First-principles data

Fe2HfO6Pb in Amm2, substitutional H impurity at the O site (next to 1 Fe and 1 Hf), 16.7% H by vdW-DF-cx (remark: not the ground state) => net magnetic moment of the simulation cell (spin only) 9 μ_B, highest spin magnetic moment among all atomic sites 3.880 μ_B
MnSb2Yb in P4/nmm, substitutional Pb impurity at the Sb site (8-fold site), 1 in 16 by MS1 (remark: doubtful; 4f moments left out) => net magnetic moment of the simulation cell (spin only) 1.927 μ_B, highest spin magnetic moment among all atomic sites 3.979 μ_B
K2WO3S in P-1, Nb substituting for W, 1 in 4 by r²SCAN => net magnetic moment of the simulation cell (spin only) 1 μ_B, highest spin magnetic moment among all atomic sites 0.457 μ_B
L12-ordered CoPt3, substitutional Cr impurity at the Co site, 1 in 8 by WC (remark: doubtful) => net magnetic moment of the simulation cell (spin only) 21.79 μ_B
Ca2NBr in R-3m, neutral Ca vacancy, 28-atom cell by PBEsol+D3(BJ) => net magnetic moment of the simulation cell (spin only) 2 μ_B, highest spin magnetic moment among all atomic sites 0.479 μ_B
Cs3RbCd2Pb2 in Pm, Tl substituting for Pb (site 2 of 2), 1 in 8 by GGA-PBEsol => net magnetic moment of the simulation cell (spin only) 1 μ_B, highest spin magnetic moment among all atomic sites 0.113 μ_B
monoclinic O4WZn, substitutional Sc impurity at the Zn site, 1 in 4 by N12 => net magnetic moment of the simulation cell (spin only) 0.984 μ_B, highest spin magnetic moment among all atomic sites 0.442 μ_B
Cu2HgS4Sn in I-42m, substitutional Ni impurity at the Hg site, 1 in 4 by TM (remark: doubtful: the moment doesn't fit the electron count, so bands are partly filled on this k-mesh) => net magnetic moment of the simulation cell (spin only) 1.577 μ_B, highest spin magnetic moment among all atomic sites 0.970 μ_B
MgAg2TiSe4 in I-4, neutral Ti-on-Mg antisite, 32-atom cell by r2SCAN+rVV10 => net magnetic moment of the simulation cell (spin only) 2 μ_B, highest spin magnetic moment among all atomic sites 1.311 μ_B
delafossite CuLaO2 in R-3m, substitutional vanadium impurity at the Cu site, 1 in 8 by r2SCAN+rVV10 => net magnetic moment of the simulation cell (spin only) 2 μ_B
Ge2KRb3Zn2 in Pm, substitutional Sr impurity at the Rb site (site 3 of 3), 1 in 12 by GGA-PBEsol (remark: doubtful) => net magnetic moment of the simulation cell (spin only) 0.262 μ_B, highest spin magnetic moment among all atomic sites 0.015 μ_B
Ba2Se4Ti in P2_1/m, neutral vacant Se site (site 2 of 3), 28-atom cell by r²SCAN => net magnetic moment of the simulation cell (spin only) 2 μ_B, highest spin magnetic moment among all atomic sites 1.141 μ_B